compound; space group; case; functional; remark; result
TiSb(PO₄)₃; R3c, rhombohedral; -; r2SCAN; -; "powder d_eff 1.88 pm/V; d_max for E(2ω) ∥ E(ω) 2.78 pm/V; Miller's rule coefficient Δ 0.205 pm/V"
CuInHfS₄; Imma, orthorhombic; electron carriers; r²SCAN+SOC; The undoped crystal's own electrons and holes change the coefficient by 10 μV/K or more up to 10¹⁸ per cm³ at 600 K and up to 10¹⁹ at 900 K, and the second set's often at heavier doping and lower temperature too. Those values hang on the gap, and on giving electrons and holes the same relaxation time. r2SCAN usually makes a gap too narrow. HSE06 gives these bands a gap of 1.29 eV; "maximum S²σ/τ at room temperature for abs(S) ≥ 100 μV/K 2.4 ×10¹⁰ W/(m K² s); maximum S²σ/τ at 600 K for abs(S) ≥ 100 μV/K 8.2 ×10¹⁰ W/(m K² s); maximum S²σ/τ at 900 K for abs(S) ≥ 100 μV/K 20 ×10¹⁰ W/(m K² s)"
FeSeS; Pmn2₁, orthorhombic; -; r2SCAN; -; "S rms displacement from equilibrium along a, ⟨u_a²⟩^(1/2), at 298 K 0.061 Å; rms vibrational amplitude of S in the b direction at 298 K 0.057 Å; r.m.s. amplitude of thermal vibration of S along the c-axis at T = 298 K 0.060 Å"
La₃(BO₃)S₃; P-1, triclinic; 300 K; r2SCAN; -; "50% quantile of the κ_L-weighted phonon frequency distribution for a 100 nm grain size 59 cm-1; 90% quantile of the κ_L-weighted phonon frequency distribution for a 100 nm grain size 136 cm-1"
BiAlTeCl₄; I-4, tetragonal; -; r²SCAN+rVV10 and r²SCAN; -; "elastic modulus c11 33.1 GPa; elastic modulus c12 11.9 GPa; elastic modulus c13 11.7 GPa; elastic modulus c33 22.8 GPa; elastic modulus c44 5.0 GPa; elastic modulus c66 7.8 GPa"
La2SF4; P42/mnm; -; r2SCAN; -; "high-frequency dielectric constant 3.84; lattice contribution to the permittivity ε_latt 10.9; n 1.96; birefringence 0.004; optical reflectivity at photon energies below E_g 0.105; electronic polarizability volume 13.0 Å³ per formula unit"
Ba₃ZnON₂; P4/mmm, tetragonal; -; r2SCAN; -; "average phonon frequency of the Ba atoms 91 cm-1; average phonon frequency of the Zn atoms 179 cm-1; average phonon frequency of the O atoms 217 cm-1; average phonon frequency of the N atoms 349 cm-1"
LiVCl₄; P-1, triclinic; -; r²SCAN+U+rVV10; -; "average on-site harmonic force constant for lithium 32 N/m; average on-site harmonic force constant for vanadium 195 N/m; average on-site harmonic force constant for chlorine 88 N/m"